{"formula": "HfRuGe", "sg": "Pnma", "xc": "optB86b-vdW", "mean density of states in a window of roughly ±0.4 eV centred on E_F [states/eV per atom]": 0.443}